{"formula": "hexafluoro-1,3-butadiene adsorbed on clean Ta(110)", "case": "molecularly adsorbed at 0.81 per nm²", "xc": "vdW-DF2", "remark": "the same calculation in r2SCAN+rVV10 missed its lab check; at best metastable, as a reacted form is lower in r2SCAN+rVV10", "adsorption energy (negative if bound) [eV]": -0.36}
{"formula": "HI adsorbed on Mo(110) precovered with 1.7 C6H6 per nm²", "case": "1.75 nm² cell", "xc": "RPBE//rev-vdW-DF2", "remark": "the same calculation in rev-vdW-DF2 missed its lab check on clean surfaces", "adsorption energy (negative if bound) [eV]": -0.22}